formula	case	method	remark	result
Ru(0001)-p(2×2)-O (θ = 1/4, hcp sites)	C atom (bonded to 2 F and C, and to Ru of the surface) of intact adsorbed hexafluorobutadiene, adsorbed at a surface density of 0.99 × 10¹⁴ per cm²	RPBE ΔSCF on r²SCAN+rVV10 geometries	not checked against measurements; at best metastable, as a reacted form is lower; a bond of the surface opens	core-level C 1s binding-energy shift (relative to C bonded to 2 F and C in gaseous C4F6, after adding the adsorbate-free surface's work function) -3.40 eV
am-SiO2 with a surface OH concentration of 4.1 per nm²	C atom (in a molecule with no bond to the surface; bonded to 2 H, N and C; one of 2 alike) of intact adsorbed SiMe3(NEt2), adsorbed at a surface density of 0.69 × 10¹⁴ per cm²	r²SCAN ΔSCF on r²SCAN+rVV10 geometries	not checked against measurements; one small patch, and a learned potential made the glass; the surface is metastable, as it has a lower form; at best metastable, as a reacted form is lower	core-level C 1s binding-energy shift (relative to C bonded to 2 H, N and C in gaseous SiMe3(NEt2)) 0.40 eV; initial-state part of the C 1s shift (relative to C bonded to 2 H, N and C in gaseous SiMe3(NEt2)) 1.01 eV; final-state (screening) part of the C 1s shift (relative to C bonded to 2 H, N and C in gaseous SiMe3(NEt2)) -0.61 eV
hydroxylated monoclinic HfO2(-111), with 2.3 terminal OH and 2.3 bridging OH per nm²	C atom (bonded to 2 F and 2 C; one of 4 alike) of intact adsorbed octafluorocyclobutane, coverage 0.76 per nm²	PBEsol ΔSCF on r²SCAN+rVV10 geometries	not checked against measurements	core-level C 1s binding-energy shift (relative to C bonded to 2 F and 2 C in gaseous C4F8) -0.54 eV
bare α-Al2O3(0001)	C atom (bonded to 3 H and C; one of 2 alike) of intact adsorbed AlMe2(OiPr), coverage 0.73 per nm²	r²SCAN ΔSCF on r²SCAN+rVV10 geometries	not checked against measurements; at best metastable, as a reacted form is lower	core-level C 1s binding-energy shift (relative to C bonded to 3 H and C in gaseous AlMe2(OiPr)) -0.26 eV; initial-state part of the C 1s shift (relative to C bonded to 3 H and C in gaseous AlMe2(OiPr)) 0.63 eV; final-state (screening) part of the C 1s shift (relative to C bonded to 3 H and C in gaseous AlMe2(OiPr)) -0.89 eV